Within r2SCAN, a-La–Ti–O (22.6 at.% La, 14.5 at.% Ti and 62.9 at.% O) (remark: a learned potential made the glass) is found to have an ε(0) of 25.3.

a-SbTeS (atomic ratio Sb:Te:S = 52:9:39) was studied in r2SCAN (remark: a learned potential made the glass), where its ε(0) equals 31.1.

Within r2SCAN, a-La–Ti–Ta–O (17.6 at.% La, 10.9 at.% Ti, 6.7 at.% Ta and 64.9 at.% O) (remark: a learned potential made the glass) is found to have an ε(0) of 23.2.

Within r2SCAN, amorphous Si55B35Ge10 oxide (remark: a learned potential made the glass) is found to have an ε(0) of 3.86.

Within r2SCAN, amorphous As40Se45Te10S5 (remark: a learned potential made the glass) is found to have an ε(0) of 13.4.

Within r2SCAN, a-Si–Ba–O–N (33.5 at.% Si, 8.9 at.% Ba, 20.7 at.% O and 36.8 at.% N) (remark: a learned potential made the glass) is found to have an ε(0) of 10.3.

Within r2SCAN, amorphous Si86La14 oxynitride with 64% N (remark: a learned potential made the glass) is found to have an ε(0) of 10.5.

Within r2SCAN, a-AsSbSe (atomic ratio As:Sb:Se = 5:35:60) (remark: a learned potential made the glass) is found to have an ε(0) of 22.9.

Within r2SCAN, a-Si–O–N (37.3 at.% Si, 38.9 at.% O and 23.8 at.% N) (remark: a learned potential made the glass) is found to have an ε(0) of 5.99.

a-Si–Al–Ti–O (20.5 at.% Si, 11.6 at.% Al, 3.2 at.% Ti and 64.7 at.% O) was studied in r2SCAN (remark: a learned potential made the glass), where its ε(0) equals 5.49.

Within r2SCAN, a-Si–Mg–O–N (26.7 at.% Si, 14.4 at.% Mg, 41.2 at.% O and 17.7 at.% N) (remark: a learned potential made the glass) is found to have an ε(0) of 7.67.

Within r2SCAN, a-Hf–Al–Zr–O (23.1 at.% Hf, 10.2 at.% Al, 1.8 at.% Zr and 65 at.% O) (remark: a learned potential made the glass) is found to have an ε(0) of 17.5.

Within r2SCAN, a-Si–Al–B–O–N (26.2 at.% Si, 6.7 at.% Al, 4.5 at.% B, 49.5 at.% O and 13.1 at.% N) (remark: a learned potential made the glass) is found to have an ε(0) of 5.00.

a-Si–La–O–N (24.4 at.% Si, 14.4 at.% La, 42.8 at.% O and 18.4 at.% N) was studied in r2SCAN (remark: a learned potential made the glass), where its ε(0) equals 13.0.

a-GeSeS (atomic ratio Ge:Se:S = 40:32:28) was studied in r2SCAN (remark: a learned potential made the glass), where its ε(0) equals 11.1.

Within r2SCAN, a-GeTeSe (atomic ratio Ge:Te:Se = 25:35:40) (remark: a learned potential made the glass) is found to have an ε(0) of 12.9.

Within r2SCAN, a-Si–Al–B–O–N (27.2 at.% Si, 8.8 at.% Al, 2.3 at.% B, 43.2 at.% O and 18.5 at.% N) (remark: a learned potential made the glass) is found to have an ε(0) of 6.03.

Within r2SCAN, amorphous Si69Ca31 oxynitride with 50% N (remark: a learned potential made the glass) is found to have an ε(0) of 9.76.

Within r2SCAN, amorphous Si56K30B14 oxide (remark: a learned potential made the glass) is found to have an ε(0) of 5.56.

Within r2SCAN, a-Ga22.6Sn11.7In3.4O62.3 (remark: a learned potential made the glass) is found to have an ε(0) of 12.3.

Within r2SCAN, a-SiBN:H (14 at.% Si, 18 at.% B, 18 at.% N and 50 at.% H, 1.969 g/cc) (remark: a learned potential made the glass) is found to have an ε(0) of 7.02.

a-Si–B–O–N (32.2 at.% Si, 5.7 at.% B, 40.4 at.% O and 21.7 at.% N) was studied in r2SCAN (remark: a learned potential made the glass), where its ε(0) equals 5.21.

Within r2SCAN, a-Si–B–Ge–O (21.3 at.% Si, 9.4 at.% B, 4.2 at.% Ge and 65.1 at.% O) (remark: a learned potential made the glass) is found to have an ε(0) of 3.97.

a-AsTe3Se6 was studied in r2SCAN (remark: a learned potential made the glass), where its ε(0) equals 19.7.

Within r2SCAN, a-Si–B–O–N (31.1 at.% Si, 8.8 at.% B, 30.1 at.% O and 30.1 at.% N) (remark: a learned potential made the glass) is found to have an ε(0) of 5.79.

a-Si–B–O–N (24.4 at.% Si, 13.8 at.% B, 46.3 at.% O and 15.4 at.% N) was studied in r2SCAN (remark: a learned potential made the glass), where its ε(0) equals 4.57.

a-GeSbTeSe (atomic ratio Ge:Sb:Te:Se = 21:15:29:35) was studied in r2SCAN (remark: a learned potential made the glass), where its ε(0) equals 19.8.

Within r2SCAN, amorphous La65Nb29Hf6 oxide (remark: a learned potential made the glass) is found to have an ε(0) of 23.7.

Within r2SCAN, a-Pb–Ti–O (20 at.% Pb, 20 at.% Ti and 60 at.% O) (remark: a learned potential made the glass) is found to have an ε(0) of 24.6.

Within r2SCAN, a-Si–La–O (24.9 at.% Si, 10.2 at.% La and 65 at.% O) (remark: a learned potential made the glass) is found to have an ε(0) of 9.60.

Within r2SCAN, amorphous Si39Te33Se28 (remark: a learned potential made the glass) is found to have an ε(0) of 8.42.

Within r2SCAN, a-Si–B–P–O (17.4 at.% Si, 12.8 at.% B, 4.5 at.% P and 65.3 at.% O) (remark: a learned potential made the glass) is found to have an ε(0) of 3.82.